Simulation summary

Task: estimate the HSE result for neutral Mo on the Zr site (8-fold site) in tetragonal Zr3MoRh2 (space group No. 123) (simulation box of 24 atoms).
Answer: average DOS within approximately ±0.4 eV of the Fermi level 0.603 states/eV per atom

Q: What does HSE give for As substituting for P in monoclinic BaCu4P2 (space group No. 12) (1 out of 10) (remark: doubtful: it includes the strain energy of another functional's geometry)?
A: The substitution energy E_sub is 0.14 eV.

Task: estimate the GGA-PBEsol result for the (001) surface of MnAl2Ge (space group Cmcm) (7.9 Å film).
Answer: specific surface energy 1.66 J/m^2

Q: What does HSE give for the (111) surface of Mg6In2N (space group Fm-3m) (20.4 Å film) (remark: doubtful: it includes the strain energy of another functional's geometry)?
A: The specific surface energy is 0.58 J/m^2.

Q: What does SG4 give for a neutral Ta monovacancy (site 1 of 3) in monoclinic Ta6MoC7 (space group No. 12) (42-site supercell, all Δμ = 0 relative to the elemental phases) (remark: doubtful: it includes the strain energy of another functional's geometry)?
A: The defect formation enthalpy ΔH_f is 4.39 eV.

Task: estimate the r²SCAN result for a trigonal TaWN(10-10) slab (space group No. 157) (film thickness 4.5 Å).
Answer: specific surface energy 2.67 J/m^2

Task: estimate the r²SCAN result for Cr5Al (space group P4/mmm) (remark: doubtful).
Answer: mean atomic volume 13.2 Å³ per atom

Task: estimate the HISS result for neutral Ga on the P site in orthorhombic FrGaP (space group No. 71) (simulation box of 30 atoms).
Answer: average DOS within approximately ±0.4 eV of the Fermi level 0.118 states/eV per atom

Task: estimate the HISS+SOC result for orthorhombic HfPdGe (space group No. 62).
Answer: mean atomic volume 16.6 Å³ per atom

Task: estimate the LDA result for Fe2Co3PdPt (space group Cm) (remark: doubtful: it includes the strain energy of another functional's geometry).
Answer: formation energy 0.04 eV atom⁻¹

Q: What does MVS give for a monoclinic LaO2(010) slab (space group No. 12) (film thickness 6.1 Å)?
A: The electron affinity (EA) is 0.62 eV.

Task: estimate the r²SCAN result for neutral Ta on the Hf site (site 1 of 3) in orthorhombic Hf5TaRu6 (space group No. 71) (24-site supercell, all Δμ = 0 relative to the elemental phases).
Answer: defect formation enthalpy ΔH_f 1.13 eV

Q: What does GGA-PBEsol give for Al substituting for Ge in tetragonal La4Ge2As (space group No. 122) (1 out of 8)?
A: The substitution energy E_sub is 1.67 eV.

Task: estimate the GGA-PBEsol result for a tetragonal GdPtSi(110) slab (space group No. 109) (film thickness 11.6 Å).
Answer: workfunction 3.84 eV

Task: estimate the r²SCAN result for a tetragonal RuCo4Al5(101) slab (space group No. 123) (film thickness 11.2 Å) (remark: doubtful).
Answer: average DOS within approximately ±0.2 eV of the Fermi level 0.342 states/eV per atom, electron spin polarization in an energy window around E_F 12.85 % and maximum site-projected spin moment 1.901 Bohr magnetons

Q: What does HSE give for tetragonal W3Mo4 (space group No. 139)?
A: The average DOS within approximately ±0.4 eV of the Fermi level is 0.410 states/eV per atom.

Q: What does GGA-PBEsol give for Cd substituting for Ga in trigonal Sr2RuGa6 (space group No. 147) (1 out of 18)?
A: The average DOS within approximately ±0.4 eV of the Fermi level is 0.456 states/eV per atom.

Task: estimate the r²SCAN+D3(BJ) result for Se substituting for Te (site 8 of 8) in triclinic TiHf2NbTe8 (space group No. 1) (1 out of 16).
Answer: lattice parameter a 3.822 angstrom, unit-cell edge length b 6.637 angstrom, cell length c 13.94 angstrom, average distance from the dopant site to its 3 nearest neighbors 2.640 angstrom and change in cell volume per atom -1.041 %

Q: What does HSE give for Ru substituting for Si in cubic SiC2N4 (space group No. 224) (1 out of 8)?
A: The theoretical largest spacing between adjacent energy levels near the Fermi level is 2.451 eV and the theoretical energy gap between occupied and unoccupied states is 2.180 eV.

Q: What does rev-vdW-DF2 give for the (10-10) surface of Sc3Ru2IrAl3 (space group P-62m) (5.9 Å film)?
A: The average DOS within approximately ±0.2 eV of the Fermi level is 0.563 states/eV per atom.

Q: What does LDA give for Ta substituting for Sc in orthorhombic ScNiZn4 (space group No. 51) (1 out of 4)?
A: The average DOS within approximately ±0.4 eV of the Fermi level is 0.473 states/eV per atom.

Q: What does LDA give for Au substituting for Mo in alpha-MoO3 (12.5% Au doping)?
A: The total spin moment m_s of the cell is 1 Bohr magnetons and the maximum site-projected spin moment is 0.484 Bohr magnetons.

Q: What does LDA give for rhombohedral MgNi2AsO6 (space group No. 146)?
A: The average DOS within approximately ±0.4 eV of the Fermi level is 0.411 states/eV per atom, the electron spin polarization in an energy window around E_F is 14.37 % and the maximum site-projected spin moment is 1.167 Bohr magnetons.

Task: estimate the HSE result for the (11-20) surface of RuNi (space group P3m1) (6.6 Å film).
Answer: average DOS within approximately ±0.2 eV of the Fermi level 0.852 states/eV per atom

Q: What does HSE12 give for tetragonal BaCrO4 (space group No. 141)?
A: The theoretical E_g is 4.49 eV.
In experiments on BaCrO4 (Pnma), the band gap is 2.6 eV.

Task: estimate the r²SCAN result for Cd substituting for Sc in rhombohedral ScBi2InO6 (space group No. 146) (25% Cd doping).
Answer: total spin moment m_s of the cell 1 Bohr magnetons and maximum site-projected spin moment 0.186 Bohr magnetons

Task: estimate the RS-DDH result for wurtzite-derived ZnSiN2.
Answer: theoretical largest spacing between adjacent energy levels near the Fermi level 5.235 eV and theoretical energy gap between occupied and unoccupied states 5.235 eV

Task: estimate the PET-OMat-S+D3(BJ) (machine-learned potential) result for vacancy-ordered double perovskite Rb2SnBr6 (space group No. 225).
Answer: formation energy -1.51 eV atom⁻¹

Task: estimate the GGA-PBEsol result for B substituting for Si in tetragonal Ca2GeSiN4 (space group No. 82) (1 out of 4).
Answer: total spin moment m_s of the cell 0.937 Bohr magnetons and maximum site-projected spin moment 0.106 Bohr magnetons

Q: What does MACE-MPA-0 (machine-learned potential) give for tetragonal NbRu3Ge2 (space group No. 123)?
A: The elastic modulus C44 is 67.03 GPa, the Poisson's ratio (Voigt–Reuss–Hill average) is 0.359, the longitudinal wave speed c_L in a polycrystal is 5.833 km s⁻¹, the polycrystalline shear wave velocity is 2.739 km s⁻¹ and the Debye temperature from elastic constants is 375.7 K.

Q: What does HSE give for a tetragonal Mg4VO5(001) slab (space group No. 87) (film thickness 4.2 Å) (remark: not the ground state)?
A: The electron affinity (EA) is 1.50 eV.

Q: What does MVS give for a neutral C monovacancy in hexagonal Zr4AlC2Sb (space group No. 187) (simulation box of 32 atoms)?
A: The average DOS within approximately ±0.4 eV of the Fermi level is 0.436 states/eV per atom.